{"compound": "CaLaPdCu", "space_group": "F-43m", "method": "HSE06", "remark": "without LO-TO splitting", "highest zone-center phonon frequency [cm-1]": 179}
{"compound": "AlZn3Ba", "space_group": "I4mm, tetragonal", "method": "LDA", "density of states within about 0.2 eV of the Fermi level [states/eV per atom]": 0.644}
{"compound": "Pt4PdLa", "space_group": "Cmmm, orthorhombic", "method": "HSE06", "calculated band gap [eV]": 0.00}
{"compound": "Cd2SSe", "space_group": "Cm, monoclinic", "method": "optB86b-vdW", "remark": "doubtful: it includes the strain energy of another functional's geometry", "formation energy [eV/atom]": -0.62}
{"compound": "Al4CuNi3", "space_group": "P4/mmm, tetragonal", "method": "LAK", "remark": "doubtful: it includes the strain energy of another functional's geometry", "formation energy [eV/atom]": -0.52}
{"compound": "AuPtRuV", "space_group": "Pmmm, orthorhombic", "system": "(100) plane strained biaxially by +1.5%", "method": "r²SCAN+D3(BJ)-ATM", "remark": "doubtful", "volume [Å³/atom]": 15.0}
{"compound": "Ti3HfSi2C6", "space_group": "P3m1, trigonal", "system": "(0001) plane strained biaxially by +1.5%", "method": "LDA", "energy relative to the unstrained cell [meV/atom]": 5.437, "mean in-plane stress, positive in tension [GPa]": 4.772}
{"compound": "CaAl2As2", "space_group": "R-3m", "method": "r2SCAN", "lattice constant a [Å]": 3.976, "lattice constant c [Å]": 25.51, "density [g/cm³]": 3.478, "mean distance to the nearest neighbour [Å]": 2.615}